Task: estimate the r2SCAN result for orthorhombic germanium disulfide (Cmcm, orthorhombic).
Answer: elastic shear modulus 35 GPa and Young's modulus (Y) 86 GPa
When GeS2 (amorphous) is measured, the shear modulus is 8.9 GPa and the Young's modulus is 20 GPa.